Computed values

Zr2PtS6 [P-31m], -1% biaxial strain in the (0001) plane by M06-2X => calculated band gap 4.24 eV
CsLaGe₂O₆ [#123] by HSEsol => calculated band gap 0.95 eV
RbRaF6 [P-3] by HISS => calculated band gap 0.00 eV
Cu2SiTe3 [Cm] by HSE06 hybrid DFT => calculated band gap 0.00 eV
C₈H₁₈N₂O₄ [#12], at 3 gigapascals by AK13 => calculated band gap 5.49 eV
Au₂NiIn [#139] by optB86b-vdW => calculated band gap 0.00 eV
InP [P63/mmc] by HSE06 hybrid DFT => calculated band gap 0.00 eV [measured: InP (phase not stated): band gap 1.34 eV (ion-implanted)]
SbAs₇O₁₂ [#1] by HSE06+D3(BJ) => calculated band gap 3.77 eV